[HLE17] Ba5V4O15 [P-3m1, #164]: CBM effective mass = 1.51 m_e
[DFT-PBEsol] Ba2Ag2SeTeH2 [P4mm, #99]: CBM effective mass = 0.21 m_e